Simulation summary

transition-state theory with Eckart tunneling on PBE0-D3(BJ)//ωB97X-D3(BJ) predicts that the gas-phase abstraction Rh(acac)3 + OH → Rh(CH3C(O)CHC(CH2)O)(acac)2 + H2O (acac: acetylacetonate) (remark: not checked against measurements; overstated, as the saddle lies below the reactants) has a decadic logarithm of the reaction rate constant in cm³ per molecule per second at 100 °C in the high-pressure limit of -10.5, a decadic logarithm of the reaction rate constant in cm³ per molecule per second at 200 °C in the high-pressure limit of -11.0, a decadic logarithm of the reaction rate constant in cm³ per molecule per second at 300 °C in the high-pressure limit of -11.3 and a decadic logarithm of the reaction rate constant in cm³ per molecule per second at 400 °C in the high-pressure limit of -11.4.
HSE06 (partly with r2SCAN force constants) + T-matrix and Boltzmann transport gives a F dopant on a P site in zinc-blende gallium phosphide (space group F-43m, no. 216) (F relaxes away from the ideal site, net defect charge +2, phonon scattering by carriers not included) (remark: the same calculation in r2SCAN missed its lab check on dopants that give free carriers; the defect's scattering is probably a little low) a defect density required to reduce the lattice thermal conductivity by 10% at 300 K of 1e+18 cm^-3 and a defect density required to reduce the lattice thermal conductivity by 50% at 300 K of 1.8e+19 cm^-3.
transition-state theory on rev-vdW-DF2 with r2SCAN+rVV10's prefactor predicts that a single Mo adatom supported on a MoSe2 monolayer sheet (remark: the same calculation in r2SCAN+rVV10 missed its lab check on barriers; assumes that the spin changes freely along the path; functionals disagree on its spin) has a hopping rate per path in the easiest direction at 25 °C of 2.3e+07 s⁻¹, a hopping rate per path in the easiest direction at 100 °C of 2.4e+08 s⁻¹, a hopping rate per path in the easiest direction at 250 °C of 3.3e+09 s⁻¹ and a hopping rate per path in the easiest direction at 400 °C of 1.4e+10 s⁻¹.
binary-encounter-Bethe (BEB) theory on Hartree-Fock orbitals with an ωB97M-V threshold predicts that gaseous NbCl4(NCO) (name: tetrachloro(isocyanato)niobium) (remark: not checked against measurements; Hartree-Fock's electronic state may differ from DFT's) has a maximum total EI cross section of 19.0 Å² and an electron energy at the peak of the ionisation cross section of 78 eV.
LAK on r2SCAN geometries predicts that an O atom (bonded to 2 In, 1 Ga and 1 Zn at 1.85 to 2.33 Å) in amorphous InGaZnO_x (In/Ga/Zn molar ratio 2/1/1) (melt-quench model no. 2, without defects) (remark: such values missed their lab check; a learned potential made the glass) has a nuclear quadrupole coupling constant C_Q of ¹⁷O of -2.41 MHz.
r2SCAN+rVV10 predicts that a 6-atom Ag cluster on monolayer MoS2 (unreacted with the surface) (remark: this method missed its lab check; the flat form isn't level) has an energy of the heaped or upright form less the flat-lying form of -0.32 eV.
transition-state theory on optB88-vdW//r2SCAN+rVV10 gives the reaction O-[C3H9Si]* + AlMe2(OiPr) → O-AlMe(OiPr)* + [C3H9Si]Me (AlMe2(OiPr) = isopropoxodimethylaluminium) at a full inhibitor layer of (dimethylamino)trimethylsilane (bound by SiMe3(NMe2) + H* → SiC3H9* + C2H7N; 2.7 per nm²) on OH-terminated amorphous Al2O3 (7.2 OH nm⁻²) (1.11 nm² supercell, gas pressure 10 Pa) (remark: not checked against measurements; one patch of a glass that a learned potential made; the slab has a lower form; with estimated vibrations) a log10 of the net turnover frequency in s⁻¹ at 150 °C, neglecting competing reactions of -8.7, a log10 of the net turnover frequency in s⁻¹ at 250 °C, neglecting competing reactions of -8.2 and a log10 of the net turnover frequency in s⁻¹ at 350 °C, neglecting competing reactions of -7.8.
r²SCAN predicts that hydrogen interstitial (H_i) in amorphous InGaZnO4 (hydroxyl form, q = +1, O bound to Ga/In at 1.89/2.08 Å, next-closest O to H 1.51 Å away) (remark: a learned potential made the glass; this method's wavenumbers just missed their lab check) has a harmonic O–H bond-stretching wavenumber of 2746 cm⁻¹, an oxygen–hydrogen bond length of 1.013 Å and a net charge on H by Bader partitioning of 0.64 e.